The (001) facet of MgRh₂Si in Cmcm (7.0 Å thick) was studied in r2SCAN+rVV10 (remark: doubtful: it includes the strain energy of another functional's geometry), where its surface energy equals 2.24 J/m2.